Simulation summary

- low-density amorphous structure of InGaZnO4 at 4.75 grams per cubic centimetre, O atom (bonded to 2 In and 1 Zn; 3.59 Å from the defect) at an O vacancy holding one H (charge +1; as H on metal; the missing O was bonded to 2 Ga and 1 Zn; nearest metals Zn at 2.0 Å, Ga at 2.5 Å, Ga at 3.3 Å, In at 3.6 Å and In at 3.7 Å): HSE06 on r²SCAN geometries (remark: such values missed their lab check; a learned potential made the glass; includes a lasting rearrangement of the glass) quadrupole coupling C_Q of ¹⁷O 5.74 MHz